Calculated properties

intermetallic Sc₂Mg₂Zn (I4/mmm) by r2SCAN -> avg. Bader vol. (Sc) 15.2 Å3, avg. Bader vol. (Mg) 24.4 Å3, avg. Bader vol. (Zn) 27.3 Å3
Ba5Al6 (P-6m2) by r2SCAN -> logarithmic volume derivative of the magnetic moment 1.23, inverse volume compressibility 28.8 GPa